Computed values

crystal; system; method; remark; activation energy for reaction out of the adsorbed state from the Arrhenius equation at 250 °C [eV]; decadic logarithm of the rate coefficient in s⁻¹ for reaction out of the adsorbed state at 250 °C; lg(k_rev/s⁻¹), T = 250 °C; log10 γ (γ = reaction probability per collision) at 250 °C
a-SiO2 (4.1 OH/nm²) bearing O-MoOF3* from O-H* + MoOF4 → O-MoOF3* + HF; reaction MoOF3* + H2 → MoHOF2* + HF, 1.45 nm² cell, gas at 10 Pa; transition-state theory on ωB97M-V//r²SCAN+rVV10; "not checked against measurements; one patch of a glass that a learned potential made; the slab has a lower form"; 1.82; -7.9; 6.7; -20.0